Task: estimate the HSE06 result for the CsCo3O6(100) surface (C2/m) (9.4 Å film).
Answer: computed band gap Eg 1.90 eV

Task: estimate the TASK result for the V2AgO6(110) surface (P-1) (9.9 Å film).
Answer: maximum atom-resolved spin moment 0.466 Bohr magnetons

Q: What does r2SCAN give for Sc4Ru2PdGa (R-3m)?
A: The unit cell dimension a is 4.584 Å, the c-axis length is 22.61 Å, the calculated density is 6.758 g/cc, the mean nearest-neighbour (NN) spacing is 2.796 Å and the closest atom–atom distance is 2.788 Å.

Task: estimate the HSE06 result for the CaNbO3(11-20) surface (R3c) (11.1 Å film) (remark: doubtful: it includes the strain energy of another functional's geometry).
Answer: surface formation energy 1.11 J/m²

Task: estimate the PBEsol result for TaV5Cr2 (I4/mmm).
Answer: atomic volume 13.1 A^3/atom

Task: estimate the PET-OMat-S (machine-learned potential) result for the neutral v(Cu) defect (next to 8 Al and 3 Co) in RuCoCu2Al6 (P3m1) (30-atom cell, from the pure elements).
Answer: defect formation enthalpy ΔHf 1.23 eV

Task: estimate the LAK result for the neutral Al(i) defect in AgGaAl5 (P4/mmm) (28-atom cell, from the pure elements) (remark: doubtful: it includes the strain energy of another functional's geometry).
Answer: defect formation enthalpy ΔHf -0.17 eV

Q: What does rev-vdW-DF2 give for CsK3Na4Se2Te2 (I4mm) (remark: doubtful: it includes the strain energy of another functional's geometry)?
A: The mixing enthalpy with respect to P4mm K2Na2SeTe and P4mm Cs2Na2SeTe is 6.728 meV/atom.

Task: estimate the HISS+SOC result for BeCu2I4 (I-42m).
Answer: computed band gap Eg 3.91 eV

Task: estimate the PBEsol result for the Al(Mn) defect in PbMn2O6 (P-31m) (1 in 6) (remark: not the ground state).
Answer: energy of substitution -2.05 eV

Task: estimate the v2-sregTM result for the (10-11) surface of AlP3 (R-3m) (10.2 Å film).
Answer: E_vac − E_VBM 4.78 eV

Task: estimate the PBEsol result for the Si(Ge) defect in GeBiTe3 (P-1) (1 in 6).
Answer: energy of substitution 0.37 eV

Q: What does r²SCAN+SOC give for the (110) surface of Sc2Au3Ag (P4mm) (9.9 Å film) (remark: doubtful: it includes the strain energy of another functional's geometry)?
A: The surface formation energy is 1.21 J/m².

Task: estimate the PBEsol result for a neutral Te vacancy (site 1 of 3) in Pb8Se3Te5 (P2/m) (32-atom cell, from the pure elements) (remark: doubtful).
Answer: defect formation enthalpy ΔHf 2.06 eV

Task: estimate the LDA result for the rutile vanadium(IV) oxide(001) surface (7.0 Å film).
Answer: magnetization M 0.19 μB per atom

Task: estimate the PBEsol result for the neutral Zr(Sc) defect in ScHfZr6 (Amm2) (32-atom cell, from the pure elements).
Answer: defect formation enthalpy ΔHf 0.08 eV

Task: estimate the BEEF-vdW result for the Cr(Ge) defect in thortveitite-type indium digermanate (C2/m) (1 in 8).
Answer: total spin magnetic moment of the cell 1.999 Bohr magnetons and maximum atom-resolved spin moment 1.803 Bohr magnetons

Q: What does HSE06 give for Tl2NiBr4 (P4/mmm)?
A: The direction-averaged hole mass mh (harmonic mean) is 0.795 mₑ.

Q: What does MACE-MPA-0 (machine-learned potential) give for Ta6Nb6Pd3Pt (R3)?
A: The E_f is -0.21 eV atom⁻¹.

Q: What does r²SCAN+D3(BJ) give for a neutral Zr vacancy (next to 3 Hf, 12 Zn and 1 Zr) in HfZr3Zn8 (P3m1) (36-atom cell, from the pure elements)?
A: The defect formation enthalpy ΔHf is 2.02 eV.

Task: estimate the MACE-MPA-0 (machine-learned potential) result for the Hf(Zr) defect in Mg2ZrIr3 (P2/m) (1 in 8).
Answer: energy of substitution -0.39 eV

Q: What does HSE06 give for the Sc2RhPd(110) surface (P4/mmm) (4.5 Å film)?
A: The WF is 3.51 eV.

Task: estimate the r2SCAN result for the AgAl3(101) surface (P4/nmm) (11.3 Å film).
Answer: surface formation energy 0.90 J/m²

Q: What does HISS+SOC give for the (001) surface of LaScO3 (P21/m) (19.2 Å film)?
A: The electron affinity is 1.28 eV.